Calculated properties

Task: estimate the rSCAN result for CuPt-ordered In$_2$PAs (remark: doubtful: it includes the strain energy of another functional's geometry).
Answer: ΔE$_f$ -0.38 eV/atom

Task: estimate the PET-OMat-S (machine-learned potential) result for orthorhombic MgSiAsP [I2$_1$2$_1$2$_1$].
Answer: ΔE$_f$ -0.36 eV/atom

Task: estimate the r2SCAN result for Pb4Sn2SeSTe4 [Cm].
Answer: ΔE$_f$ -0.45 eV/atom

Q: What does PBE+D3 give for InGaAlSb3 [Imm2] (remark: doubtful: it includes the strain energy of another functional's geometry)?
A: The ΔE$_f$ is -0.14 eV/atom.

Task: estimate the vdW-DF result for a freestanding sheet of monoclinic WMoTe$_4$ [Pm] (1-layer-thick film).
Answer: ΔE$_f$ 0.00 eV/atom

Task: estimate the r2SCAN+rVV10 result for a freestanding sheet of monoclinic BiSbTe$_3$ [C2/m] (1-layer-thick film) (remark: doubtful: it includes the strain energy of another functional's geometry).
Answer: ΔE$_f$ -0.14 eV/atom

Q: What does PBEsol give for monoclinic LaYO$_3$ [C2/m]?
A: The ΔE$_f$ is -3.53 eV/atom.

Task: estimate the optB88-vdW result for hexagonal ReRu$_3$ [P6$_3$/mmc] (remark: doubtful: it includes the strain energy of another functional's geometry).
Answer: ΔE$_f$ -0.06 eV/atom

Task: estimate the r2SCAN+D3(BJ)-ATM result for monoclinic As$_2$SSeBr$_2$ [P2$_1$/m].
Answer: ΔE$_f$ -0.40 eV/atom

Q: What does PBE give for triclinic Si$_{10}$GeCSn$_8$ [P1]?
A: The ΔE$_f$ is 0.21 eV/atom.

Task: estimate the SevenNet-l3i5 (machine-learned potential) result for Na4MgCdCl8 [P2/m].
Answer: ΔE$_f$ -1.70 eV/atom

Q: What does rSCAN give for GeBiSbSe4 [R3m] (remark: doubtful: it includes the strain energy of another functional's geometry)?
A: The ΔE$_f$ is -0.26 eV/atom.